Simulation summary

When tetragonal YSc2InN4 [I4/mmm] is calculated with GGA-PBEsol, the conduction-band effective mass is 0.30 m_0.